Simulation summary

Q: What does r²SCAN give for Ga substituting for Al (site 1 of 3) in Y2IrPt3Al4 (space group P-4m2) (1 in 16)?
A: The substitution energy is 0.42 eV.

Task: estimate the r2SCAN+D3(BJ)-ATM result for Ga at the Ti position in a sheet of HfTiSSe$_{3}$ (1 in every 6 substituted) (remark: doubtful: it includes the strain energy of another functional's geometry).
Answer: substitution energy 3.15 eV

Task: estimate the r2SCAN+SOC result for Hf at the Al position (6-fold site) in delta-Pd$_{2}$Al$_{3}$ (1 in every 27 substituted) (remark: doubtful: it includes the strain energy of another functional's geometry).
Answer: substitution energy 1.00 eV

Task: estimate the r2SCAN+rVV10 result for Cr substituting for Ta in Ta2O5 (space group Cmmm) (1 in 8).
Answer: substitution energy 5.02 eV

Task: estimate the MACE-MPA-0 (machine-learned potential) result for Zn substituting for Al in W3Al (space group Pm-3n) (1 in 8).
Answer: substitution energy 1.03 eV

Q: What does r²SCAN give for Se at the P position in Rh$_{4}$SiP (space group R-3m) (1 in every 4 substituted)?
A: The substitution energy is 1.84 eV.

Task: estimate the DFT-LDA result for vanadium at the P position in Ag$_{3}$PS$_{4}$ (silver thiophosphate) (space group Pmn2$_{1}$) (1 in every 4 substituted) (remark: doubtful: it includes the strain energy of another functional's geometry).
Answer: substitution energy -1.55 eV

Task: estimate the HSE result for Pb at the Ga position (site 1 of 4) in In$_{4}$Ga$_{4}$PSb$_{7}$ (space group Pm) (1 in every 8 substituted) (remark: doubtful: it includes the strain energy of another functional's geometry).
Answer: substitution energy 1.26 eV

Task: estimate the r²SCAN result for Ba at the Ta position in β-ditantalum nitride (1 in every 18 substituted).
Answer: substitution energy 6.11 eV

Q: What does optPBE-vdW give for Ti at the Hf position in HfCuGe$_{2}$ (space group P4/nmm) (1 in every 8 substituted) (remark: doubtful: it includes the strain energy of another functional's geometry)?
A: The substitution energy is 0.31 eV.

Task: estimate the r²SCAN result for Ru at the Fe position in CaFe$_{6}$Ge$_{6}$ (space group P6/mmm) (1 in every 18 substituted) (remark: doubtful: it includes the strain energy of another functional's geometry).
Answer: substitution energy -0.83 eV

Task: estimate the PET-OMat-S (machine-learned potential) result for Al at the Pt position in Ca$_{2}$Pt$_{3}$Sn (space group R-3m) (1 in every 12 substituted).
Answer: substitution energy 0.46 eV

Q: What does r2SCAN+D3(BJ)-ATM give for S at the Cl position (site 1 of 2) in Na$_{2}$CdSnCl$_{6}$ (space group R3) (1 in every 24 substituted) (remark: doubtful: it includes the strain energy of another functional's geometry)?
A: The substitution energy is 2.24 eV.

Q: What does GGA-PBEsol give for Sn at the Fe position in calcite-type iron borate (1 in every 8 substituted)?
A: The substitution energy is -1.20 eV.

Task: estimate the PET-OMat-S (machine-learned potential) result for Ru at the Rh position in Sc$_{3}$Rh$_{2}$In$_{3}$ (space group P-62m) (1 in every 6 substituted).
Answer: substitution energy 1.11 eV

Q: What does HSE give for Zn substituting for Al in ScFe2Al4 (space group I4/mmm) (1 in 16)?
A: The substitution energy is 0.18 eV.

Task: estimate the GAM result for Li at the Ag position in Au$_{3}$Ag (space group Cmmm) (1 in every 8 substituted) (remark: doubtful: it includes the strain energy of another functional's geometry).
Answer: substitution energy -0.36 eV

Task: estimate the PET-MAD-S 1.6 (machine-learned potential) result for Pb at the Ta position (site 2 of 2) in 6R-tantalum disulfide (1 in every 8 substituted) (remark: doubtful: it includes the strain energy of another functional's geometry).
Answer: substitution energy 4.46 eV

Task: estimate the MACE-MPA-0 (machine-learned potential) result for Li at the Hg position in CdHgZn$_{2}$Se$_{4}$ (space group Pmm2) (1 in every 4 substituted).
Answer: substitution energy -1.72 eV

Task: estimate the r²SCAN result for Na at the vanadium position in hexagonal vanadium diboride (1 in every 8 substituted).
Answer: substitution energy 3.37 eV

Q: What does r²SCAN give for As at the P position in BaMnFeP$_{2}$ (space group I-4m2) (1 in every 10 substituted) (remark: doubtful)?
A: The substitution energy is 0.22 eV.

Task: estimate the DFT-LDA result for Te at the Br position (site 2 of 2) in Tl$_{2}$InBiBr$_{6}$ (space group R3) (1 in every 18 substituted) (remark: doubtful: it includes the strain energy of another functional's geometry).
Answer: substitution energy 1.90 eV

Task: estimate the r2SCAN-L result for Zr at the Mo position in MoB (molybdenum monoboride) (space group C2/c) (1 in every 14 substituted) (remark: doubtful: it includes the strain energy of another functional's geometry).
Answer: substitution energy -0.60 eV

Task: estimate the BEEF-vdW result for P substituting for O in Y3O (space group R-3c) (1 in 8).
Answer: substitution energy 3.46 eV

Task: estimate the BEEF-vdW result for Ti substituting for Zr (7-fold site) in Zr5Te4 (space group I4/m) (1 in 15) (remark: doubtful: it includes the strain energy of another functional's geometry).
Answer: substitution energy 0.47 eV

Task: estimate the PET-OMat-S (machine-learned potential) result for Se at the I position (site 2 of 2) in K$_{2}$ScTlI$_{6}$ (space group R3) (1 in every 24 substituted).
Answer: substitution energy 1.35 eV

Task: estimate the GGA-PBEsol result for Al at the In position in Ba$_{5}$InSi$_{2}$ (space group Fmmm) (1 in every 4 substituted).
Answer: substitution energy 0.84 eV

Q: What does r²SCAN give for Zn at the Ag position in NaAgIn$_{2}$Te$_{4}$ (space group I-4) (1 in every 4 substituted)?
A: The substitution energy is 0.30 eV.

Q: What does HSE give for Mg at the Ni position in NiRhF$_{6}$ (space group R-3) (1 in every 4 substituted) (remark: doubtful: it includes the strain energy of another functional's geometry)?
A: The substitution energy is -3.75 eV.

Q: What does GGA-PBEsol give for Ge at the Si position in Hg$_{4}$SiSe$_{6}$ (space group Cc) (1 in every 4 substituted)?
A: The substitution energy is 0.67 eV.

Task: estimate the r2SCAN+rVV10 result for Bi at the Fe position (Bi_Fe) in iron nickel tin oxide FeNiSnO4 (space group Imma) (1 in 4).
Answer: substitution energy 2.44 eV

Task: estimate the GGA-PBEsol result for Ag substituting for Pd in BaPd2Al3 (space group Cmcm) (1 in 8).
Answer: substitution energy 1.38 eV